Calculations on Cu3TaS3Te in R3m ([0001], [1-100] shear strain component = +3.38%) with PET-MAD-S 1.6 (machine-learned potential) yield a lowest optical-branch frequency at the BZ center (negative for an imaginary mode) of 71.86 cm⁻¹.

Calculations on ordered Sc0.5In0.5N in R-3m with GGA-PBEsol yield a hole eff. mass (directional harmonic avg.) of 0.399 m_e, a Hill-averaged shear modulus GH of 110.0 GPa, an E_VRH of 278.1 GPa, a C11 of 386.8 GPa and a C12 of 114.6 GPa.

Calculations on LaHfNbO6 in P-31c (-0.5% biaxial strain in the (0001) plane) with r2SCAN+D3(BJ)-ATM (remark: without LO-TO splitting) yield a highest-frequency Γ mode without LO–TO splitting of 727 cm⁻¹.

With r²SCAN, we obtain for BaTiP2S8 in P-3 (+4.5% biaxial strain in the (0001) plane) an E_strain of 22.00 meV atom⁻¹ and an average of the two in-plane principal stresses (tension taken as positive) of 3.235 GPa.

With PET-OMat-S (machine-learned potential), we obtain for AgCuZnSiTe4 in I-4 a Hill-averaged shear modulus GH of 20.79 GPa, an E_VRH of 53.94 GPa, a C11 of 62.66 GPa, a C12 of 32.72 GPa, a C13 of 36.52 GPa and a C33 of 63.01 GPa.

With r²SCAN, we obtain for GaAl2N3 in Immm (-0.75% biaxial strain in the (010) plane) a mean atomic volume of 8.6 Å^3/atom.

With SCAN+rVV10, we obtain for LiMgHgAs in F-43m a mean atomic volume of 18.5 Å^3/atom.

With GGA-PBEsol, we obtain for ZrCrN in P4/nmm a mean atomic volume of 11.9 Å^3/atom.

Calculations on GaAlNSb in Cc with GGA-PBEsol (remark: doubtful) yield an ε∞ (isotropic average) of 15.74 and a long-wavelength refractive index n∞ averaged over polarisation directions of 3.967.

Calculations on FrBa2F5 in I4/mmm (cell parameters taken from FrPb2F5) with DD-r2SCANH yield a calculated min. direct gap of 10.43 eV.

With r²SCAN, we obtain for A15 V3Pb in Pm-3n a lowest optical-branch frequency at the BZ center (negative for an imaginary mode) of 66.67 cm⁻¹.

Calculations on MnCu2Ga in P4/mmm with SevenNet-0 (machine-learned potential) (remark: not the ground state) yield a bulk modulus of 101 GPa.

Calculations on PtPd2Al in P4/mmm with r²SCAN yield a ΔEf of -0.65 eV/atom.

Calculations on ordered Cd0.25Hg0.75S0.25Te0.75 in Amm2 with OFR2 yield a ΔEf of -0.25 eV/atom.

Calculations on TaNbCTe2 in C2/m with HSE06+D3(BJ) yield a density of states N(E) averaged over approximately EF ± 0.2 eV of 0.150 states/eV per atom.

Calculations on Mn2CoSn in F-43m (biaxially strained by +2% in the (111) plane, cell otherwise fixed) with MACE-MPA-0 (machine-learned potential) (remark: without LO-TO splitting) yield a highest-frequency Γ mode without LO–TO splitting of 197 cm⁻¹.

Calculations on Ta2Si in P-3m1 ((10-10) biaxial strain, ε = -2%) with HSE yield a mean atomic volume of 17.3 Å^3/atom.

Calculations on HfTaAl2 in Cmmm with r²SCAN yield a bulk modulus of 142 GPa.

With PET-OMAD-S (machine-learned potential), we obtain for AuBi in Cmcm (remark: without LO-TO splitting) a highest-frequency Γ mode without LO–TO splitting of 154 cm⁻¹.

With PET-OMAD-S (machine-learned potential), we obtain for HgGaAlSeTe3 in P1 a ΔEf of -0.36 eV/atom.

Calculations on ordered Zr0.5Ti0.5 in P4/mmm with GGA-PBEsol yield a density of states N(E) averaged over approximately EF ± 0.4 eV of 1.581 states/eV per atom, a max. Γ phonon freq. (computed cell) of 220.2 cm⁻¹ and a ΔE_mix vs. Fm-3m Zr and Fm-3m Ti of 37.44 meV atom⁻¹.

With PET-OMAD-S (machine-learned potential), we obtain for La2PdSn in P4/mmm a mean atomic volume of 26.1 Å^3/atom.

Calculations on Ba4PbO5 in I4 ((001) biaxial strain, ε = +2%) with PET-OMat-S (machine-learned potential) yield a mean atomic volume of 22.1 Å^3/atom.

With HISS, we obtain for La3O4Br in P4/mmm (cell parameters taken from Ac3O4Br) a calculated min. direct gap of 4.827 eV.